Calculated properties

Task: estimate the r2SCAN on rescaled PBEsol geometries result for a free-standing 1.73 nm thick (100) film of Co (Fm-3m) (10 atomic layers) (remark: this method missed its lab check on elements' work functions).
Answer: work function 4.34 eV

Task: estimate the rev-vdW-DF2 result for an adlayer of atomic H on Si-terminated Mo5Si3(110) (1.01 nm² cell).
Answer: work function (8.0 per nm²) 4.84 eV, mean Bader charge per adsorbate (8.0 per nm²) -0.51 e, work function (9.9 per nm²) 4.80 eV, mean Bader charge per adsorbate (9.9 per nm²) -0.51 e, work function (11.9 per nm²) 4.74 eV and mean Bader charge per adsorbate (11.9 per nm²) -0.48 e